Calculated properties

Compound	System	Theory	Remark	Vertical charge transition level above the GaN VBM (charge -3 → -2) [eV]	E<sub>rel</sub> (q: -3 → -2, after the vertical transition) [eV]	Mass-weighted distortion ΔQ (-2/-3) [amu^½ Å]
near-interface N vacancy in Al<sub>2</sub>SiO<sub>5</sub>/GaN(0001)	1.5 Å inside GaN from its Ga-polar (0001) interface with Al<sub>2</sub>SiO<sub>5</sub> (interface 1), bonded to 4 Ga	HSE06	one site in one model; one charge is only metastable; a charge may be bound only by the small cell; this method missed its lab check; includes rebonding	3.34	1.07	7.4